First-principles data

compound, symmetry, theory, distance from tin to the closest atom in its first coordination shell [angstrom], longest Sn–neighbour distance in the first coordination sphere [angstrom]
CdSnS2, "C2/m, #12", r2SCAN meta-GGA, 2.815, 2.920
CuAgHgSnSe2Te2, C2, r2SCAN meta-GGA, 2.606, 2.782